Computed values

Task: estimate the r²SCAN result for MgLaY (I4mm) (+3.38% shear strain between [110] and [001]) (remark: without LO-TO splitting).
Answer: highest phonon wavenumber at q = 0 (without LO–TO splitting) 225 cm⁻¹

Q: What does r²SCAN give for BaAg2TiF8 (P2/m) (at 8 GPa) (remark: without LO-TO splitting)?
A: The highest phonon wavenumber at q = 0 (without LO–TO splitting) is 618 cm⁻¹.